Calculated properties

Task: estimate the r2SCAN meta-GGA result for the (01-12) surface of Rb2PbCr2O8 (space group R-3m) (ending in Rb over O and O).
Answer: surface energy 0.31 J/m2

Q: What does r2SCAN meta-GGA give for a (100)-oriented Fe₂ScSi₂ surface (space group Pbcm) (Si-terminated, with Fe beneath)?
A: The surface energy is 2.28 J/m2.